First-principles data

At the HSE level, a pair made of a La vacancy and Hf at the La position in hexagonal La₂O₃ (charge -3, spin 1/2, about C1 symmetry, nucleus: La with 7 O at 2.32 to 2.76 Å, 3.86 Å from the atom with the most spin) (remark: not fully relaxed; probably depends on the cell's size; the isotropic part lacks core polarization) shows a principal ¹³⁹La hyperfine coupling of smallest magnitude of 20.5 MHz, a ¹³⁹La A-tensor principal component (intermediate in magnitude) of 21.3 MHz and an eigenvalue of the ¹³⁹La hyperfine interaction tensor with the largest absolute value of 21.9 MHz.

According to r²SCAN, BAs (F-43m) with 3.12% of the B atoms replaced by Be (1.1×10²¹ cm⁻³) (neutral dopants in a periodic supercell, undoped r2SCAN lattice parameters, without SOC) (remark: not checked against measurements) has a shift of the valence band maximum on doping, referenced to the host atomic cores of 0.132 eV, a band-unfolding weight of the VBM state of 96 %, a Be-projected weight of the valence-band edge of 2.3 %, a CBM shift upon doping, with host-core alignment of 0.080 eV, an unfolded weight at the conduction band edge Ec of 98 % and a Be contribution to the conduction band minimum of 0.8 %.

At the binary-encounter-Bethe (BEB) theory on G0W0 levels//ωB97X-D3(BJ) level, gaseous 4-ClC6H4NH2 (name: 4-chloroaniline) (remark: not checked against measurements) shows an electron-impact TICS at 8 eV of 0.00133 Å², an electron-impact TICS at 10 eV of 0.495 Å², an electron-impact TICS at 12 eV of 1.41 Å², an electron-impact TICS at 15 eV of 3.53 Å², an electron-impact TICS at 20 eV of 7.72 Å² and an electron-impact TICS at 30 eV of 13.8 Å².

At the HSE level, a pair made of an O vacancy and Ca at the Ga position in β-Ga₂O₃ (C2/m) (charge 0, spin 1/2, on the O site with 3 Ga at a mean 1.91 Å and the Ga site with 6 O at a mean 2.00 Å, about C1 symmetry, nucleus: O with 3 Ga at 1.85 to 1.97 Å, 1.85 Å from the atom with the most spin) (remark: this charge is never the stable one) shows a site-projected net spin of p character (PAW sphere) of 0.053 electrons.

At the HSE level, a pair made of a Ga vacancy and Te at the P position in GaP (charge -1, spin 1/2, about Cs symmetry, nucleus: P with 3 Ga at 2.31 to 2.33 Å, 3.73 Å from the atom with the most spin, mean of 2 alike) (remark: the isotropic part lacks core polarization) shows a smallest-magnitude principal value of the ³¹P hyperfine tensor of 49.7 MHz, an intermediate-magnitude principal value of the ³¹P hyperfine tensor of 50.3 MHz and a ³¹P A-tensor principal component of greatest magnitude of 81.8 MHz.

According to LAK on r2SCAN geometries, an In atom (neighbours O at 2.08, 2.14, 2.14, 2.19, 2.26 and 2.33 Å; nearest metal Zn at 3.04 Å; 3.87 Å from the defect) at an O vacancy with one H 3.1 Å away (charge 0; as H on metal; the missing O was bonded to 3 In and 1 Zn; the metals nearest to the vacant site are In at 1.8 Å, In at 2.2 Å, In at 2.2 Å, In at 3.4 Å and In at 3.5 Å) in amorphous In-Zn oxide (In:Zn = 2:1) (remark: not checked against measurements; a learned potential made the glass; the structure isn't a minimum in HSE06; the isotropic part lacks core polarization; this form is never the stable one in HSE06) has an a_iso(¹¹⁵In) of -35.6 MHz, a ¹¹⁵In A-tensor principal value (smallest by absolute value) of -35.0 MHz, a middle eigenvalue of the In-115 hyperfine matrix (ordered by magnitude) of -35.5 MHz and a ¹¹⁵In hyperfine interaction along the principal axis of strongest coupling of -36.3 MHz.

At the r²SCAN level, cubic CdSe (F4̄3m) (under uniaxial tension along [111], all other stress components relaxed) shows an interatomic distance of the most elongated Cd-Se neighbor pair at 12.5% strain in tension of 2.829 Å, an interatomic distance of the most elongated Cd-Se neighbor pair at 15% strain in tension of 2.914 Å, an interatomic distance of the most elongated Cd-Se neighbor pair at 16.4% strain in tension of 2.978 Å, an interatomic distance of the most elongated Cd-Se neighbor pair at 17.5% strain in tension of 3.026 Å, an interatomic distance of the most elongated Cd-Se neighbor pair at 18.1% strain in tension of 3.072 Å and an interatomic distance of the most elongated Cd-Se neighbor pair at 18.8% strain in tension of 3.116 Å.

At the r²SCAN level, a Zn atom (with a share of the trapped electrons; neighbours O at 1.95, 2.03 and 2.05 Å; nearest metal Ga at 2.41 Å; 2.92 Å from the defect) at an O vacancy holding one H (charge -1; as H on metal; the missing O was bonded to 2 Ga and 2 Zn; nearest metals Zn at 1.3 Å, Ga at 1.9 Å, Ga at 2.4 Å, Zn at 2.5 Å and Zn at 2.9 Å) in amorphous oxide with a metal composition of In:Ga:Zn = 1:1:4 (remark: not checked against measurements; a learned potential made the glass; metals trap two of the electrons, and in HSE06 such forms are almost never as stable as charge +1; without the cell's charged background, about 0.2 eV higher per unit of positive charge; with the core hole its sign may differ) shows a ΔEB(Zn 1s, initial state) with respect to the pristine-film Zn average of 0.56 eV and a Zn 1s BE shift (initial state only, same atom, defective minus pristine) of 0.13 eV.